Calculated properties

According to PET-MAD-S 1.6 (machine-learned potential), TaNbAsN in Cm has a wavenumber of the lowest-lying optical phonon at the Brillouin zone centre (negative if imaginary) of 125.7 cm-1.
At the r2SCAN level, Mg1 Pb1 S2 Se2 Zn2 in Cm, No. 8 shows a wavenumber of the lowest-lying optical phonon at the Brillouin zone centre (negative if imaginary) of 29.59 cm-1, a one-third of the trace of the high-frequency dielectric tensor of 7.020 and a direction-averaged n(0) of 2.650.
At the PET-OMat-S (machine-learned potential) level, Al1 Ba2 P2 in Cmc2₁, No. 36 shows a wavenumber of the lowest-lying optical phonon at the Brillouin zone centre (negative if imaginary) of 46.46 cm-1.
At the MACE-MPA-0 (machine-learned potential) level, Cr1 Fe2 S4 in Cm, No. 8 shows a wavenumber of the lowest-lying optical phonon at the Brillouin zone centre (negative if imaginary) of 113.3 cm-1.
At the SevenNet-l3i5 (machine-learned potential) level, F2 O1 Pu2 S1 in P-4m2, No. 115 shows a wavenumber of the lowest-lying optical phonon at the Brillouin zone centre (negative if imaginary) of -158.1 cm-1.
At the PBEsol level, Br2 I4 K2 Nb1 in I4/mmm, No. 139 shows a wavenumber of the lowest-lying optical phonon at the Brillouin zone centre (negative if imaginary) of -26.67 cm-1.
According to SevenNet-l3i5 (machine-learned potential), As2 Li3 Y1 in P-3m1, No. 164 has a wavenumber of the lowest-lying optical phonon at the Brillouin zone centre (negative if imaginary) of 109.9 cm-1.
According to PET-MAD-S 1.6+D3(BJ) (machine-learned potential), As1 Bi1 S3 Sb2 Te3 in Pm, No. 6 has a wavenumber of the lowest-lying optical phonon at the Brillouin zone centre (negative if imaginary) of -109.0 cm-1.